DFT results

CdCaGe$_2$As$_4$ in I$\bar{4}$, tetragonal; DFT-r2SCAN; ΔE$_f$: -0.32 eV per atom